Simulation summary

Calculations on orthorhombic strontium palladium hydride Sr₃Pd₄H₁₁ (#42) with DFT-r2SCAN yield a density of 5.54 g/cm³, an energy above competing phases of 45 meV/atom, a cohesive energy of 3.09 eV/atom and a states at Fermi level of 0.14 per eV per atom.

With r2SCAN+U+rVV10, we obtain for trigonal MnO₇Te₂ (#147) a computed least direct gap of 1.80 eV and a computed band gap with spin-orbit coupling of 1.67 eV.